YPdAu4 (R3m)
functional: DFT-r2SCAN
formation enthalpy: -0.56 eV per atom

CeMgAl4C4 (P-3m1)
functional: DFT-r2SCAN
magnetic moment: 0.00 μB per atom

3R-NbSe$_{2}$
functional: vdW-DF-cx
formation enthalpy: -0.88 eV per atom

MoK$_{2}$Cl$_{4}$ (P4/mmm)
functional: r²SCAN+rVV10
magnetic moment: 0.00 μB per atom

TlI (Fm$\bar{3}$m)
functional: DFT-HSE06
computed bandgap: 2.75 eV
lab value: TlI (Cmcm): band gap 2.8 eV

Sr$_{2}$GeTcO$_{6}$ (P2$_{1}$/c)
functional: DFT-r2SCAN
computed bandgap: 0.30 eV

KO$_{3}$ (I4/mcm)
functional: r²SCAN+rVV10
max. atomic moment: 0.30 μB
μ_0M_s: 0.00 T
min(E$_{non}$-FM) − E$_{FM}$: -2 meV per magnetic atom

Y$_{4}$O$_{4}$BrCl$_{3}$ (P4mm)
functional: DFT-PBE
magnetic moment: 0.00 μB per atom

Rb$_{2}$PH$_{2}$ (Cm), start: HSE06
functional: GW (G0W0@HSE06)
computed bandgap: 3.15 eV

CrAgF$_{5}$ (C2/c)
functional: DFT-r2SCAN
max. atomic moment: 2.14 μB
μ_0M_s: 0.25 T
min(E$_{non}$-FM) − E$_{FM}$: 1 meV per magnetic atom

BeYC$_{4}$ (I4$_{1}$/amd)
functional: DFT-r2SCAN
V/N: 11.2 Å³/atom

γ-Si$_{3}$N$_{4}$ (Fd$\bar{3}$m)
functional: DD-r²SCANH
difference between the lowest direct and fundamental band gaps (E$_{dir}$ − E$_{g}$) in DD-r2SCANH: 0.03 eV